Computed values

According to r²SCAN+U, MnAsO4 [C2/c] has a D_calc of 4.54 g/cm3.
According to r²SCAN+D4, AlSe6Br3 [P-1, No. 2] has a D_calc of 3.74 g/cm3 and an energy relative to competing phases of 22 meV atom⁻¹.
At the r2SCAN level, Be5MgP4 [P21/c, No. 14] shows a D_calc of 2.33 g/cm3, an energy relative to competing phases of 8 meV atom⁻¹ and a cohesive energy of 3.87 eV per atom.
According to r2SCAN, Ca5O8Cl2 [C2, No. 5] has a D_calc of 2.87 g/cm3, an energy relative to competing phases of 33 meV atom⁻¹ and a cohesive energy of 4.63 eV per atom.